First-principles data

* low-density amorphous InGaZnO₄ (4.75 g/cm³), In atom (neighbours O at 2.06, 2.10 and 2.26 Å; nearest metal Zn at 2.76 Å; 2.35 Å from the defect) with the most spin in its sphere at an O vacancy holding one H (charge 0; as H on metal; the missing O was bonded to 2 In and 1 Zn; nearest metals Zn at 1.7 Å, In at 2.3 Å, In at 2.4 Å, Ga at 3.2 Å and Ga at 3.7 Å): DFT (r2SCAN) (remark: a learned potential made the glass; this form is never the stable one in HSE06) net s spin on the atom (in its PAW sphere) 0.149 electrons, net p spin on the atom (in its PAW sphere) 0.071 electrons, net d spin on the atom (in its PAW sphere) 0.009 electrons